According to r2SCAN on HSE06 geometries, N on O's site next to Nb on Hf's site in monoclinic HfO2 in P21/c (charge -1, spin 1/2, on the O site with 4 Hf at a mean 2.20 Å, about C1 symmetry, nucleus: Nb with 6 O at 2.05 to 2.26 Å and 1 N at 2.12 Å, part of the defect and with the most spin) has a net spin on the atom (in its Voronoi cell) of 0.728 electrons.

According to r2SCAN on HSE06 geometries, interstitial Au in 4H-SiC in P63mc (4H polytype, charge +2, spin 1/2, about Cs symmetry, nucleus: C with 4 Si at 1.86 to 1.89 Å, 2.85 Å from the atom with the most spin, mean of 2 alike) has a net spin on the atom (in its Voronoi cell) of 0.046 electrons.

According to r2SCAN on HSE06 geometries, the complex formed by a Ta atom occupying a Hf lattice site and the O self-interstitial in ordered Hf0.5Zr0.5O2 in No. 7 (polar orthorhombic phase, Hf and Zr in alternate (001) planes, charge -2, spin 1/2, about C1 symmetry, nucleus: Zr with 7 O at 2.03 to 2.30 Å, 3.42 Å from the atom with the most spin) has a net spin on the atom (in its Voronoi cell) of 0.012 electrons.

According to PBEsol on HSE06 geometries, the complex formed by a Ga atom occupying an Al lattice site and a missing N atom in wurtzite AlN (charge +2, spin 1/2, about Cs symmetry, nucleus: Al with 4 N at 1.87 to 1.92 Å, 6.35 Å from the atom with the most spin, mean of 2 alike) has a net spin on the atom (in its Voronoi cell) of 0.003 electrons.